[r2SCAN with independent particles and HSE06's gap, where absorption reaches 1 per μm] tantalum oxide phosphate [Pnma]: photon energy at which the absorption coefficient reaches 1 μm⁻¹ = 4.65 eV